{"formula": "BaSrPdAg", "sg": "Amm2", "case": "-1% biaxial strain in the (001) plane", "xc": "PET-OMat-S (machine-learned potential)", "lowest optical phonon at the zone centre (negative if imaginary) [cm⁻¹]": 61.60}
{"formula": "ZrNbSn2Sb2", "sg": "P4mm", "xc": "r2SCAN", "lowest optical phonon at the zone centre (negative if imaginary) [cm⁻¹]": 81.79}